{"formula": "rock-salt MgO", "case": "vacancy-Sc pair (V_Mg–Sc_Mg), charge +2, spin 3/2, about C2v symmetry, nucleus: Mg with 6 O at 2.01 to 2.24 Å, 2.24 Å from the atom with the most spin, mean of 2 alike", "xc": "r2SCAN on HSE06 geometries", "remark": "the isotropic part lacks core polarization", "²⁵Mg isotropic hyperfine coupling constant [MHz]": 1.51, "axial component b of the ²⁵Mg hyperfine tensor (A_∥ = A_iso + 2b) [MHz]": -0.21}